{"formula": "Ca₃LuTi₄O₁₂", "sg": "Pm", "xc": "r2SCAN+U", "volume per atom [A^3/atom]": 11.2}
{"formula": "BaPt₂SnBi", "sg": "P2₁/m", "xc": "r2SCAN+rVV10", "volume per atom [A^3/atom]": 24.9}
{"formula": "BaCuSi₂As₃", "sg": "Pnma", "xc": "r2SCAN meta-GGA", "volume per atom [A^3/atom]": 23.1}
{"formula": "RbInVBr6", "sg": "P-31c", "xc": "r2SCAN+U+rVV10", "volume per atom [A^3/atom]": 34.2}
{"formula": "BaNiPuS₃", "sg": "Cmcm", "xc": "r2SCAN meta-GGA", "volume per atom [A^3/atom]": 22.9}
{"formula": "Cs2HgPdF6", "sg": "I4/mmm", "xc": "r2SCAN meta-GGA", "volume per atom [A^3/atom]": 19.3}
{"formula": "ordered Au₃In₀.₇₅Al₀.₂₅", "sg": "P4/mmm", "xc": "r2SCAN meta-GGA", "volume per atom [A^3/atom]": 18.0}
{"formula": "C₁₅H₁₆N₅O₃", "sg": "P1̄", "xc": "r2SCAN+rVV10", "volume per atom [A^3/atom]": 8.9}
{"formula": "Cu4CrS4", "sg": "I-42m", "xc": "r2SCAN meta-GGA", "volume per atom [A^3/atom]": 16.8}
{"formula": "CaNi₃Al₂", "sg": "P6/mmm", "xc": "r2SCAN meta-GGA", "volume per atom [A^3/atom]": 14.9}
{"formula": "Ba₂CaPuO₆", "sg": "C2/m", "xc": "r2SCAN meta-GGA", "volume per atom [A^3/atom]": 16.1}
{"formula": "Y₄PtSe₃", "sg": "I4/mmm", "xc": "r2SCAN meta-GGA", "volume per atom [A^3/atom]": 24.3}
{"formula": "PrRu₂Al₁₀", "sg": "Cmcm", "xc": "r2SCAN meta-GGA", "volume per atom [A^3/atom]": 16.4}
{"formula": "FeRu₄ZnGa₂", "sg": "P4/mmm", "xc": "r2SCAN meta-GGA", "volume per atom [A^3/atom]": 13.3}
{"formula": "Co₁₃Ni₂", "sg": "P1̄", "xc": "r2SCAN meta-GGA", "volume per atom [A^3/atom]": 10.9}
{"formula": "Ra₂MnCmO₆", "sg": "Fm3̄m", "xc": "r2SCAN+U", "volume per atom [A^3/atom]": 14.7}